Calculated properties

wurtzite GaN in P63mc, B on Ga's site next to Mn on Ga's site, charge +2, spin 1, about Cs symmetry, nucleus: Ga with 4 N at 1.94 to 2.02 Å, 3.18 Å from the atom with the most spin, mean of 2 alike / HSE06 hybrid DFT (remark: the isotropic part lacks core polarization) / Fermi contact term for ⁶⁹Ga 25.3 MHz / ⁶⁹Ga anisotropic hyperfine parameter b (A∥ = a + 2b) 1.60 MHz
monoclinic gallium(III) oxide, aluminum atom occupying a gallium lattice site paired with a calcium atom occupying a gallium lattice site, charge +1, spin 1, on the Ga site with 6 O at a mean 2.00 Å and the Ga site with 6 O at a mean 2.00 Å, about C1 symmetry, nucleus: Ga with 6 O at 1.93 to 2.07 Å, 2.07 Å from the atom with the most spin / r²SCAN on HSE06 geometries (remark: the isotropic part lacks core polarization; in a test radical the isotropic part was over 25% off the all-electron value) / Fermi contact term for ⁶⁹Ga -22.1 MHz / ⁶⁹Ga anisotropic hyperfine parameter b (A∥ = a + 2b) -0.30 MHz